{"formula": "Pt6SrAs2", "sg": "Pa-3, cubic", "case": "wavelength: 532, thickness: 10", "xc": "DFT (PBEsol)", "CIELAB yellow-blue coordinate b*": 2, "C*ab": 2, "solar absorptivity of a planar surface [%]": 42, "visible light transmission (VLT) at 10 nm film thickness [%]": 24, "hyperbolic window width ΔE [eV]": 0.00, "absolute reflectance anisotropy between polarizations at 532 nm [points]": 0}
{"formula": "L12 InNi3 (110) surface", "xc": "DFT (r2SCAN)", "surface energy per unit area [J m-2]": 1.66}